Compound; Symmetry; Theory; Shear modulus [GPa]; E [GPa]
Au2WO4; #2; r2SCAN; 20; 55
orthorhombic GdCrO3; -; r2SCAN+U+rVV10; 103; 266
Ga2Se2S; #44; r2SCAN+rVV10; 24; 60
Ta2CAs; P63/mmc; r2SCAN; 137; 343
Hf5Ga2C3; #166; r2SCAN; 122; 292
Mo3Ni2N; #213; r2SCAN; 152; 390
Sc2Hg3In3; Pmmm; r2SCAN+rVV10; 35; 91
Ti5GeSi2; #140; r2SCAN; 90; 223
PtS; #84; r2SCAN+rVV10; 55; 150
BiAl(BO3)2; #148; r2SCAN; 81; 210
RbIn7; #166; r2SCAN; 9; 24
Gd2Co7-type Y2Ni7; -; r2SCAN; 64; 169